First-principles data

an O vacancy near the interface of amorphous SiO2 on amorphous InGaZnO4 (5.9 Å into the amorphous SiO2 from interface 2, total charge 0, reaction: Si-Si + HF → Si-F + H-Si) was studied in HISS (remark: one path at one site in one model; the reactants have a lower arrangement; not checked against measurements), where its E$_{IS}$ relative to neutral site + HF(g) equals -0.12 eV.